Compound & Space group & System & Functional & Remark & ²⁵Mg A-tensor eigenvalue closest to zero [MHz] & Magnesium-25 hyperfine interaction along the principal axis of second-strongest coupling [MHz] & ²⁵Mg HFC principal component Aii (largest in magnitude) [MHz] \\
\hline
magnesia (MgO) & - & N-on-O substitution, charge +2, spin 1/2, about C2v symmetry, nucleus: Mg with 6 O at 2.04 to 2.29 Å, 3.06 Å from the atom with the most spin, mean of 2 alike & HSE06 hybrid DFT & this charge is never the stable one; the isotropic part lacks core polarization & -1.21 & -1.27 & -2.20 \\
α-quartz silicon dioxide & P3221 & C–Mg defect pair (C(O)–Mg(Si)), charge 0, spin 1, about C1 symmetry, nucleus: Mg with 4 O at 1.84 to 2.21 Å, part of the defect, 2.84 Å from the atom with the most spin & HSE06 hybrid DFT & the ground state is unsure; the isotropic part lacks core polarization & -1.10 & -1.25 & -1.81 \\